First-principles data

* gaseous NbCl4(NHtBu)⁺, doublet, cation of: (tert-butylamido)tetrachloroniobium: ωB97X-D3(BJ) (remark: the ion is at best metastable) Hirshfeld charge of the niobium atom 0.80 e, lowest net atomic charge on Cl from Hirshfeld population analysis -0.09 e, maximum Hirshfeld partial charge among the Cl atoms -0.02 e, Hirshfeld charge on the tert-butylamido ligand 0.41 e, Hirshfeld spin density on Nb -0.02, lowest Hirshfeld atomic spin density among the Cl atoms -0.01